Computed values

ullmannite NiSbS, (001)-oriented surface, 11.7 Å thick | LDA (remark: doubtful: it includes the strain energy of another functional's geometry) | surface formation energy 0.79 J/m²
Hf2MnB2 (P4/mbm, no. 127), (101)-oriented surface, 5.8 Å thick | SevenNet-l3i5 (machine-learned potential) | surface formation energy 2.89 J/m²
Y6SbTe3S2 (C2/m, no. 12), (010)-oriented surface, 6.2 Å thick | r²SCAN | surface formation energy 0.94 J/m²
BaCrO4 (I4_1/amd, no. 141), (110)-oriented surface, 8.3 Å thick | AM05 | surface formation energy 0.36 J/m²
La5In3 (I4/mcm), (101) surface, 13.8 Å film | PBEsol | surface formation energy 0.88 J/m²
CsAgS3 (C2/c, no. 15), (001)-oriented surface, 10.3 Å thick | SCAN+rVV10 (remark: doubtful: it includes the strain energy of another functional's geometry) | surface formation energy 0.23 J/m²
BaCd2 (Imma, no. 74), (110)-oriented surface, 6.6 Å thick | r2SCAN+rVV10+SOC | surface formation energy 0.78 J/m²
CaScTaIr2 (I-4m2, no. 119), (100)-oriented surface, 8.7 Å thick | HSE06 (remark: doubtful: it includes the strain energy of another functional's geometry) | surface formation energy 1.58 J/m²
Mn3Fe5 (R-3m), (11-20) surface, 3.6 Å film | r²SCAN (remark: not the ground state; doubtful: it includes the strain energy of another functional's geometry) | surface formation energy 3.40 J/m²
Pt2Ga2Al (P-3m1, no. 164), (11-20)-oriented surface, 12.7 Å thick | HSE06 (remark: doubtful: it includes the strain energy of another functional's geometry) | surface formation energy 1.30 J/m²
PdAuSnSb (P3m1, no. 156), (11-20)-oriented surface, 4.2 Å thick | PBEsol | surface formation energy 0.74 J/m²
ScS (P6_3/mmc, no. 194), (11-20)-oriented surface, 7.2 Å thick | r²SCAN | surface formation energy 1.21 J/m²
PtIn2 (I4/mcm), (101) surface, 10.6 Å film | HSE06 (remark: doubtful: it includes the strain energy of another functional's geometry) | surface formation energy 0.82 J/m²
ZrTiN2 (P-3m1, no. 164), (10-10)-oriented surface, 3.6 Å thick | r²SCAN | surface formation energy 2.75 J/m²
Zr2Co2Al (Immm, no. 71), (010)-oriented surface, 13.0 Å thick | SevenNet-l3i5 (machine-learned potential) | surface formation energy 2.01 J/m²
MgSc2Ir (P4/mmm, no. 123), (110)-oriented surface, 17.6 Å thick | HSE06 (remark: doubtful: it includes the strain energy of another functional's geometry) | surface formation energy 1.12 J/m²